{"formula": "PdIn3", "sg": "I-4", "xc": "r2SCAN", "magnetization M [μB per atom]": 0.00}
{"formula": "Zr3ScN4", "sg": "Pm-3m, No. 221", "xc": "r2SCAN", "magnetization M [μB per atom]": 0.00}
{"formula": "Au5Cu6Pd", "sg": "P4/mmm, No. 123", "xc": "r2SCAN", "magnetization M [μB per atom]": 0.00}
{"formula": "Hg3B2F12", "sg": "P-3c1, No. 165", "xc": "HSE06+D3", "magnetization M [μB per atom]": 0.00}
{"formula": "Li2FeCr3O8", "sg": "C2/m", "xc": "r2SCAN", "remark": "the magnetic order is undecided", "magnetization M [μB per atom]": 0.43}
{"formula": "Y3Rb2BO4N2", "sg": "P6_3/mmc, No. 194", "xc": "r2SCAN", "magnetization M [μB per atom]": 0.00}
{"formula": "CuNiH", "sg": "P4/nmm, No. 129", "xc": "r2SCAN", "magnetization M [μB per atom]": 0.00}
{"formula": "Sr8GaV3O16", "sg": "C2/m", "xc": "r2SCAN+U", "remark": "the magnetic order is undecided", "magnetization M [μB per atom]": 0.07}